Computed values

formula & symmetry & system & observed & method & remark & result \\
\hline
Al$_{4}$P$_{3}$As & P3m1, No. 156 & - & - & DFT-HSE06 & without LO-TO splitting & highest Γ-point phonon frequency 466 1/cm \\
Fr$_{2}$MnI$_{2}$Cl$_{4}$ & I4/mmm, No. 139 & -1% biaxial strain in the (001) plane & - & DFT-HSE06 & - & calculated electronic band gap 0.53 eV \\
RbCsAg$_{2}$Au$_{2}$P$_{2}$ & C2, No. 5 & - & - & r2SCAN+D3(BJ)-ATM & - & calculated electronic band gap 1.10 eV \\
NiAuSn & I4/mmm, No. 139 & +1.5% uniaxial strain along [100] & - & LDA (VWN) & - & mean density of states in a window of roughly ±0.2 eV centred on E$_{F}$ 0.675 states/eV per atom \\
SnSi$_{4}$Ge$_{2}$C & Pm, No. 6 & - & - & DFT (LDA) & - & volume per atom 18.7 Å3/atom \\
TeSO6 & R-3 & - & - & DD-RSH-CAM & - & calculated electronic band gap 4.07 eV \\
MgZn$_{3}$Te$_{3}$Se & Amm2, No. 38 & - & - & DFT-PBEsol & - & formation energy from the elements -0.52 eV/atom \\
Ti$_{2}$Nb$_{4}$N$_{3}$ & Cm, No. 8 & - & - & PET-OMAD-S (machine-learned potential) & without LO-TO splitting & highest Γ-point phonon frequency 589 1/cm \\
K$_{2}$CaCdBi$_{2}$ & P$\bar{4}$m2, No. 115 & on the lattice of K2CaCdSb2 & - & PBEsol+D3(BJ) & - & calculated direct gap E$_{g}$,dir 0.247 eV \\
ZrSn$_{2}$GeO$_{8}$ & I$\bar{4}$, No. 82 & - & - & AM05 & - & volume per atom 10.9 Å3/atom \\
Cr$_{6}$PdPtN$_{2}$ & Fm$\bar{3}$m, No. 225 & +4.5% shear strain between [001] and [110] & - & optB88-vdW & - & magnetic moment per atom 0.00 μB/atom \\
SrMg$_{2}$O$_{3}$ & Immm, No. 71 & - & - & rigid-ion Morse (force field) & - & volume per atom 12.4 Å3/atom \\
NaZnAsO4 & I-4 & - & - & DFT (LDA) & doubtful: it relaxed to a cell whose proportions differ from the given one's by over 8% & electron effective mass m* 0.41 m_0 \\
Cu6SiO8 & F-43m & - & - & DFT-HSE06 & - & magnetic moment per atom 0.40 μB/atom \\
Ta$_{4}$InC$_{2}$P & P$\bar{6}$m2, No. 187 & - & - & MACE-MPA-0 (machine-learned potential) & - & formation energy from the elements -0.58 eV/atom \\
TiCuGaAl & Pmmm, No. 47 & - & - & DFT-HSE06 & without LO-TO splitting & highest Γ-point phonon frequency 361 1/cm \\
SrVP$_{2}$O$_{8}$ & C2/m, No. 12 & - & - & HSE12s & - & magnetic moment per atom 0.08 μB/atom \\
CuZr$_{2}$Sb$_{3}$ & P$\bar{4}$m2, No. 115 & - & - & PET-OMat-S (machine-learned potential) & - & formation energy from the elements -0.46 eV/atom \\
Pt$_{3}$Sn$_{2}$S$_{2}$ & R$\bar{3}$m, No. 166 & - & - & DFT (LDA) & - & formation energy from the elements -0.45 eV/atom \\
In$_{4}$AlP$_{4}$Bi & Imm2, No. 44 & - & - & DFT-PBEsol & - & incompressibility 61 GPa \\
NbCu$_{5}$ & F$\bar{4}$3m, No. 216 & - & - & MACE-MPA-0 (machine-learned potential) & without LO-TO splitting & highest Γ-point phonon frequency 345 1/cm \\
Mg2BN2Br & C2/c & - & - & DFT-r2SCAN & - & formation energy from the elements -1.30 eV/atom \\
NaO$_{4}$Cl & I$\bar{4}$2m, No. 121 & - & NaO4Cl (orthorhombic, Cmcm): formation enthalpy = -92.18 kcal/mol (298 K) & DFT-r2SCAN & - & formation energy from the elements -0.66 eV/atom \\
In3Ga3SSe5 & Cm & - & - & HSE06+D3(BJ) & without LO-TO splitting & highest Γ-point phonon frequency 330 1/cm \\